Calculated properties

PW91 run on CdZnO2 [P3m1], +0.75% biaxial strain in the (0001) plane (remark: doubtful: the gap is so narrow that the bands may be crossed or inverted) finished: computed band gap = 0.07 eV
PBE run on monoclinic Mg1 O6 Sn5 [Pm, monoclinic] finished: electron effective mass = 0.46 m_e
r2SCAN+rVV10 run on S2 Sb2 Sn1 Te2, free-standing 2D crystal, under an in-plane biaxial strain of +0.5% finished: computed band gap = 0.47 eV
SevenNet-l3i5 (machine-learned potential) run on hexagonal Re1 Si1 Ti1 [P-62m, hexagonal] finished: lowest optical phonon at the zone centre (negative if imaginary) = 84.38 cm⁻¹
PET-OMat-S (machine-learned potential) run on trigonal Hg1 Mn3 Te4 [P-3m1, trigonal] finished: bulk modulus = 14 GPa
MACE-MPA-0 (machine-learned potential) run on LiCaPb2 [F-43m] finished: volume = 29.0 Å³/atom
LDA run on trigonal Cd4 S1 Se5 Zn2 [P3m1, trigonal] (remark: doubtful: it includes the strain energy of another functional's geometry) finished: formation energy = -0.57 eV/atom
r²SCAN run on orthorhombic O24 Sn11 V1 [Pmm2, orthorhombic] (remark: doubtful: it includes the strain energy of another functional's geometry) finished: formation energy = -1.75 eV/atom
revTPSS run on Ba2TiPbO6 [Fm-3m] finished: electron effective mass = 0.36 m_e
PBE run on monoclinic Ge1 Ni3 Pt1 Si3 [Pm, monoclinic], ε_biax = +0.5% in the (001) plane finished: volume = 13.5 Å³/atom
PET-OMat-S (machine-learned potential) run on cubic Co1 P1 Zr1 [F-43m, cubic] finished: volume = 15.4 Å³/atom
PBE run on tetragonal S4 Sn1 Zr1 [P-4m2, tetragonal] finished: lowest optical phonon at the zone centre (negative if imaginary) = 54.19 cm⁻¹